Computed values

GFN1-xTB (tight binding) run on Ge7Si in P3m1 finished: elastic modulus C44 = 29.13 GPa
PET-OMAD-S (machine-learned potential) run on ZnNiLa2Se6 in #148 finished: elastic modulus C44 = 15.12 GPa, Hill-averaged Poisson ratio = 0.377, longitudinal sound speed in the polycrystalline material = 3.698 km/s, aggregate shear-wave velocity V_S = 1.646 km/s, Debye temperature from elastic constants = 198.1 K
PET-MAD-S 1.6 (machine-learned potential) run on ordered Ge0.2Si0.8C in #160 finished: elastic modulus C44 = 150.1 GPa
r2SCAN run on rock-salt GeC in Fm-3m finished: elastic modulus C44 = 160.8 GPa, Hill-averaged Poisson ratio = 0.222, longitudinal sound speed in the polycrystalline material = 7.199 km/s, aggregate shear-wave velocity V_S = 4.303 km/s, Debye temperature from elastic constants = 652.5 K
optB88-vdW run on Ge2BiSbTe5 in #160 finished: elastic modulus C44 = 9.79 GPa, Hill-averaged Poisson ratio = 0.299
SevenNet-0 (machine-learned potential) run on Al2YLuO6 in #164 finished: elastic modulus C44 = 123.3 GPa
SevenNet-l3i5 (machine-learned potential) run on Al9PdRhEu in #187 finished: elastic modulus C44 = 28.89 GPa, Hill-averaged Poisson ratio = 0.378, longitudinal sound speed in the polycrystalline material = 4.943 km/s, aggregate shear-wave velocity V_S = 2.190 km/s, Debye temperature from elastic constants = 276.6 K
PET-OMat-S (machine-learned potential) run on ordered SnS0.5Se0.5 in #166, keeping the Pb2SSe lattice finished: elastic modulus C44 = 28.76 GPa, Hill-averaged Poisson ratio = 0.247, longitudinal sound speed in the polycrystalline material = 3.529 km/s, aggregate shear-wave velocity V_S = 2.046 km/s, Debye temperature from elastic constants = 221.2 K
MACE-MPA-0 (machine-learned potential) run on GaIn2Sb3 in #156 finished: elastic modulus C44 = 16.34 GPa, Hill-averaged Poisson ratio = 0.305, calculated Vickers hardness (empirical relation) = 2.912 GPa, longitudinal sound speed in the polycrystalline material = 3.564 km/s, aggregate shear-wave velocity V_S = 1.888 km/s, Debye temperature from elastic constants = 193.9 K
PET-MAD-S 1.6 (machine-learned potential) run on Sc2CdS4 in #82 finished: elastic modulus C44 = 15.43 GPa, Hill-averaged Poisson ratio = 0.335, longitudinal sound speed in the polycrystalline material = 3.711 km/s, aggregate shear-wave velocity V_S = 1.849 km/s, Debye temperature from elastic constants = 206.5 K
SevenNet-0 (machine-learned potential) run on In2AlN3 in P63mc finished: elastic modulus C44 = 49.53 GPa
SevenNet-l3i5 (machine-learned potential) run on Sr3Nb2SnO9 in P4/mmm finished: elastic modulus C44 = 53.04 GPa, Hill-averaged Poisson ratio = 0.300, longitudinal sound speed in the polycrystalline material = 6.649 km/s, aggregate shear-wave velocity V_S = 3.557 km/s, Debye temperature from elastic constants = 492.7 K